Computed values

[B3LYP-D4/C-PCM with no outer waters] [La(C4H3O6)(H2O)6](aq), tricapped trigonal prismatic, singlet, ligand bound by 1 alcohol O, 1 alcohol OH and 1 carboxyl O, protonated at coordinated alcohol O; ligand, in any protonation state: L-tartrate: highest normal-mode frequency (harmonic) = 3844 1/cm
[B3LYP-D4/C-PCM with no outer waters] [FeCl3(OH)(H2O)]⁻ in aqueous solution, trigonal bipyramidal, sextet: highest normal-mode frequency (harmonic) = 3819 1/cm
[B3LYP-D4/C-PCM with no outer waters] aqueous [ZnBr2(H2O)2], tetrahedral, singlet: highest normal-mode frequency (harmonic) = 3807 1/cm
[B3LYP-D4/C-PCM with no outer waters] [Co(C6H18N4)(H2O)2]²⁺ in aqueous solution, octahedral, quartet, ligand bound by 4 amine N; ligand, in any protonation state: triethylenetetramine: highest normal-mode frequency (harmonic) = 3837 1/cm